GGA-PBEsol predicts that Ir4Sb3AsSe4 (R3) has a v<sub>L</sub> (polycrystal) of 4.992 km/s, a v<sub>t</sub> (polycrystal) of 2.858 km/s and a Debye temperature from elastic wave velocities of 353.3 K.
PET-OMAD-S (machine-learned potential) predicts that Nb<sub>5</sub>TaAs<sub>2</sub>P<sub>4</sub> (Imm2) (under biaxial strain of -2% in the (001) plane) has a strain energy of 12.52 meV per atom and an average of the two in-plane principal stresses (tension taken as positive) of -6.279 GPa.